{"formula": "Ce2OS2", "sg": "P2_1/c", "xc": "Boltzmann equation in r2SCAN", "wave-like tunneling fraction of the lattice thermal conductivity at room temperature from the Boltzmann transport equation with r2SCAN [%]": 7.72, "average phonon linewidth-to-frequency ratio at room temperature from the Boltzmann transport equation with r2SCAN [%]": 2.01}
{"formula": "Cd3BeTe4", "sg": "I-42m", "xc": "r2SCAN+rVV10", "crystallographic density Dx [g/cc]": 5.73, "energy relative to competing phases [meV atom⁻¹]": 15, "crystal binding energy relative to isolated atoms [eV/atom]": 2.72}
{"formula": "AgGaTeSe", "sg": "I2_12_12_1", "xc": "HSE06", "volume per atom [A^3/atom]": 27.9}
{"formula": "GaSiO3", "sg": "P-31m", "xc": "r2SCAN, from the elastic constants", "compressional wave speed in the polycrystal [km/s]": 7.90, "polycrystalline transverse sound velocity [km/s]": 4.33, "Debye temperature θD calculated from elastic constants [K]": 614}
{"formula": "NbSe2I2", "sg": "C2/m", "xc": "r2SCAN+rVV10", "lattice contribution to the thermal conductivity along a at room temperature (Boltzmann transport, r2SCAN functional) [W/mK]": 3.08, "κph(300 K) parallel to b from the Peierls–Boltzmann equation at the r²SCAN level [W/mK]": 4.11, "c-axis lattice thermal conductivity at room temperature from the Boltzmann transport equation with r2SCAN [W/mK]": 0.95, "thermal-conductivity-weighted median phonon mean free path at room temperature from r2SCAN BTE calculations [nm]": 44.0, "isotropic average of the lattice thermal conductivity tensor at room temperature without isotopic disorder (phonon Boltzmann equation, r2SCAN meta-GGA) [W/mK]": 2.64, "4-phonon to total scattering rate ratio for heat-carrying modes (phonon BTE, r2SCAN, 300 K) [%]": 6.5}
{"formula": "TiV6Mo3", "sg": "P21/m", "xc": "r2SCAN", "maximum atomic magnetic moment μ_max [μ_B]": 0.89, "spontaneous magnetization [T]": 0.00, "spin polarization ratio at the Fermi energy (absolute value) [%]": 0.00, "lowest energy among non-FM spin configurations, referenced to FM [meV per magnetic atom]": -13}
{"formula": "CaFeO2", "sg": "R-3m", "xc": "r2SCAN+U", "remark": "the magnetic order is undecided", "net magnetization [μB per atom]": 0.00}
{"formula": "Ti3Sn7O20", "sg": "Cmmm", "xc": "HSE06", "Δn at 193 nm (HSE06 bands)": 0.204, "193 nm refractive index calculated with the HSE06 hybrid functional": 1.98}